Computed values

1. theta-Al2O3 (C2/m), N on O's site next to a vacancy of Al, in its lowest form at each charge: DFT (r2SCAN) (remark: the supercell may bias an open shell's anisotropy; not checked against measurements) lowest principal value of the elastic dipole (positive if it expands the crystal) (charge -2, Fermi level at the valence band top) -13.5 eV, middle principal value of the elastic dipole (positive if it expands the crystal) (charge -2, Fermi level at the valence band top) 3.3 eV, highest principal value of the elastic dipole (positive if it expands the crystal) (charge -2, Fermi level at the valence band top) 8.3 eV
2. cubic BAs (F-43m), interstitial Cr: hybrid DFT (HSE06) (remark: a lower state may be missing; less sure for a partly filled d or f shell; a charge may not be stable; this method missed its lab check) transition level above valence band (+2/+1) 0.01 eV, transition level below conduction band (+2/+1) 1.82 eV
3. reaction Br2* → 2 Br* on Al-terminated γ-TiAl(110): r²SCAN+rVV10//rev-vdW-DF2 (remark: the same calculation in rev-vdW-DF2 missed its lab check; no saddle, as the path falls straight to the products; the slab's lower magnetic state isn't used; a reactant or product has no intact minimum) energy of the proposed path's top relative to the gas-phase reactant -3.27 eV
4. Zn substituting for one Si atom at a depth of 2.1 Å in Sc-terminated ScSi(010), axes c < a < b: RPBE on rescaled rev-vdW-DF2 geometries (remark: the same calculation in rev-vdW-DF2 missed its lab check on pure metals; run without spin, though it may be magnetic) substitution energy (Zn taken from solid Zn, Si returned to solid Si) 0.86 eV
5. t-HfO2 (110) slab in vacuum (P42/nmc, 8 cation layers), clean slab, indexed to a 3.6 × 3.6 × 5.2 Å bulk cell: r²SCAN+rVV10 (remark: not checked against measurements; it may have no barrier to the lower form; only metastable; the k-mesh can miss a band edge) ionisation energy (mean of both faces) 7.54 eV, electron affinity (mean of both faces) 3.40 eV, calculated band gap (counting any surface states) 4.14 eV
6. surface reaction NH3(ads) + Cl(ads) → NH2(ads) + HCl(ads) on Mo(110): RPBE//rev-vdW-DF2 (remark: probably too high; only an estimate, as no saddle converged) activation barrier from the separately adsorbed reactants 1.85 eV
7. α-cristobalite SiO2(101) with 4.9 single silanols per nm², etch step (*O)2SiF2 + COF2(g) → (*O)SiF3 + *OCOF (COF2 breaking the Si-O back bond; once the site has reacted with 1 HF), 1.63 nm² cell: transition-state theory on HSE06-D3(BJ)//r²SCAN+rVV10 (remark: r2SCAN+rVV10 missed its lab check on barriers) log10 of the rate of crossing the barrier in s⁻¹ (from the gas at 1 Torr, per free site, 25 °C) -31.2, log10 of the rate of crossing the barrier in s⁻¹ (from the gas at 1 Torr, per free site, 250 °C) -17.6, log10 of the rate of crossing the barrier in s⁻¹ (from the gas at 1 Torr, per free site, 600 °C) -10.2, log10 of the rate constant of crossing the barrier in s⁻¹ (from the adsorbed state, 25 °C) -26.0, log10 of the rate constant of crossing the barrier in s⁻¹ (from the adsorbed state, 250 °C) -10.0, log10 of the rate constant of crossing the barrier in s⁻¹ (from the adsorbed state, 600 °C) -1.5
8. rutile TiO2 (P42/mnm), Al on Ti's site next to a vacancy of O, charge +2, spin 1/2, about C1 symmetry, nucleus: O with 1 Al at 1.92 Å and 2 Ti at 2.18 to 2.20 Å, with the most spin: hybrid DFT (HSE06) net p spin on the atom (in its PAW sphere) 0.709 electrons
9. disordered RuO2 layer on Ru(0001), with 3.8 OH per nm² (a model of ruthenium's native oxide), reaction [C2H3O2]* + HfCl4 → Cl* + [C2H3O2]HfCl3* at a full inhibitor layer of acetic acid (bound by AcOH + OH* → C2H3O2* + H2O; 3.8 per nm²), 1.57 nm² cell: r²SCAN+rVV10 (remark: not checked against measurements; one patch of a glass that a learned potential made; other bonds change too) reaction energy (from the separated reactants to the adsorbed products) -0.40 eV
10. antipolar orthorhombic ZrO2 (Pbca) with 12.5 cat.% Al, 6.25 cat.% Si and charge-compensating oxygen vacancies (3.12% of O sites), stress-free, Zr26Al4Si2O62 SQS supercell, one configuration: r²SCAN+rVV10 effective coordination number of O 3.0, mean bond length of O 2.045 Å
11. a-InGaZnO (In:Ga:Zn = 1:2:1), Zn atom (bonded to 4 O; to 5 O without the defect; 3.99 Å from the defect) at an O vacancy (charge +2; the missing O was bonded to 1 In and 2 Ga; nearest metals Ga at 2.1 Å, In at 2.4 Å, Ga at 2.5 Å, Ga at 3.2 Å and Ga at 3.4 Å): HSE06 on r²SCAN geometries (remark: such values missed their lab check; a learned potential made the glass; the sign means little, as η is near 1) quadrupole coupling C_Q of ⁶⁷Zn -18.9 MHz
12. YPd5Al2 (I4/mmm, no. 139), relaxed using the r2SCAN functional: hybrid DFT (HSE06) product ρλ of resistivity and mean free path (constant mean free path, along a) 17.1 ×10⁻¹⁶ Ω m², product ρλ of resistivity and mean free path (constant mean free path, along c) 38.0 ×10⁻¹⁶ Ω m², product ρλ of resistivity and mean free path (constant mean free path, from the conductivity's mean over directions) 20.9 ×10⁻¹⁶ Ω m²
13. gas-phase dissociative electron attachment e⁻ + PH(NMe2) → P(NMe2) + H⁻: B2GP-PLYP-D3(BJ)//ωB97X-D3(BJ) (remark: not checked against measurements) thermochemical threshold energy at 0 K 2.61 eV
14. freestanding (011)-oriented ZrO2 thin film 8 cation layers thick, cut from the ferroelectric orthorhombic Pca2_1 phase, polarization along c, H2O adsorbed on both sides, 1 per side per 38 Å² surface cell: r²SCAN+rVV10 (remark: not checked against measurements; it may have no barrier to the lower form; only metastable) mean cation Bader charge in cation layer 1 (counted from the polarization's positive face) 2.63 e, mean cation Bader charge in cation layer 2 (counted from the polarization's positive face) 2.68 e, mean cation Bader charge in cation layer 3 (counted from the polarization's positive face) 2.67 e, mean cation Bader charge in cation layer 4 (counted from the polarization's positive face) 2.68 e, mean cation Bader charge in cation layer 5 (counted from the polarization's positive face) 2.68 e, mean cation Bader charge in cation layer 6 (counted from the polarization's positive face) 2.68 e
15. cyclo-C(CH2)CHCHCHCH adsorbed on Ir(211): RPBE//rev-vdW-DF2 (remark: the same calculation in rev-vdW-DF2 missed its lab check) adsorption energy (negative if bound) -2.47 eV, formation energy (against CH4(g) and H2(g)) 5.97 eV
16. the reactant complex of the gas-phase protolysis Al(CH3)2Cl + H2O2 → Al(CH3)2(OOH) + HCl, singlet: ωB97M-V//ωB97X-D3(BJ) (remark: not checked against measurements) enthalpy at 298 K relative to the separated reactants -83.6 kJ/mol
17. amorphous InGaZnO4 of low density (5.24 g/cm³), 12 O atoms (those within 4 Å of the defect) at an O vacancy (charge +2; the missing O was bonded to 1 In, 1 Ga and 1 Zn; nearest metals Zn at 2.2 Å, Ga at 3.0 Å, Zn at 3.4 Å, In at 3.4 Å and Zn at 3.4 Å): DFT (r2SCAN) (remark: not checked against measurements; a learned potential made the glass; the structure isn't a minimum in HSE06; includes a lasting rearrangement of the glass; without the cell's charged background, about 0.2 eV higher per unit of positive charge) mean initial-state O 1s binding-energy shift (relative to the same atoms without the defect) -0.02 eV
18. the reaction SiH2CH3* → SiHCH3* + H* on W(110): rev-vdW-DF2 (remark: this method missed its lab check) activation barrier from the adsorbed reactant 0.04 eV
19. gaseous TiCpH2, name: (cyclopentadienyl)dihydridotitanium: binary-encounter-Bethe (BEB) theory on Hartree-Fock orbitals with an ωB97M-V threshold (remark: not checked against measurements; Hartree-Fock's electronic state may differ from DFT's) electron-impact ionization rate coefficient (Maxwellian electrons, kT = 2 eV) 1.2e-15 m³/s, electron-impact ionization rate coefficient (Maxwellian electrons, kT = 3 eV) 6.5e-15 m³/s, electron-impact ionization rate coefficient (Maxwellian electrons, kT = 5 eV) 3.1e-14 m³/s, electron-impact ionization rate coefficient (Maxwellian electrons, kT = 10 eV) 1.3e-13 m³/s
20. elementary step Al(CH3)3I* + * → Al(CH3)3* + I* on Cu(111): rev-vdW-DF2 (remark: this method missed its lab check; an adsorbate has partly split; only an estimate, as no saddle converged) activation barrier from the adsorbed reactant 0.08 eV
21. Ta(NH)F adsorbed on the N termination of epsilon-TaN(10-11): RPBE//rev-vdW-DF2 (remark: the same calculation in rev-vdW-DF2 missed its lab check) formation energy (against Ta(s), HF(g), NH3(g) and H2(g)) -2.70 eV
22. the gas-phase dissociative ionization e⁻ + Si(OMe)3(OtBu) → Si(OMe)3⁺ + OtBu + 2 e⁻: ωB97M-V//ωB97X-D3(BJ) (remark: not checked against measurements) thermochemical threshold energy at 0 K 11.44 eV
23. non-crystalline Si3N4 with 4.3 surface NH2 and 4.3 surface NH per square nanometer, reaction C6H5S* + H2O → PhSH + OH* at a full inhibitor layer of benzenethiol (bound by PhSH + NH2* → C6H5S* + NH3; 3.4 per nm²), 10 Pa gas pressure, 1.16 nm² cell: transition-state theory on optB88-vdW//r²SCAN+rVV10 (remark: r2SCAN+rVV10 missed its lab check on layers' densities and losses; its edge-sharing tetrahedra may be unusually reactive; one patch of a glass that a learned potential made; the loss may only thin the layer; the slab has a lower form) log10 of the net rate per site in s⁻¹, ignoring competing reactions (150 °C) -8.8, log10 of the net rate per site in s⁻¹, ignoring competing reactions (250 °C) -7.0, log10 of the net rate per site in s⁻¹, ignoring competing reactions (350 °C) -5.7, log10 of the net rate per site in s⁻¹, ignoring competing reactions (450 °C) -4.8
24. Pt (platinum) (Fm-3m, no. 225), free-standing [100] NW (diameter 0.44 nm), 4 atoms per unit cell: DFT (PBEsol) (remark: this method missed its lab check on elements' work functions) work function 5.05 eV